Calculated properties

| Crystal | Space group | System | Theory | Result |
|---|---|---|---|---|
| Fe$_2$CoNi | P4/mmm | (110)-oriented surface | r2SCAN | work function 4.80 eV |
| dihafnium silicide | I4/mcm | (312)-oriented surface | r2SCAN | work function 3.81 eV |
| YMnTe$_3$ | Cmcm | - | r²SCAN+rVV10 | largest atomic moment 4.10 μB; magnetisation 0.34 T; size of the spin polarisation at Fermi level 86 %; lead of parallel spins over the best other order 52 meV per magnetic atom |
| Rb3Na2SiP3 | Pnma | - | LAK | volume 29.7 Å³ per atom |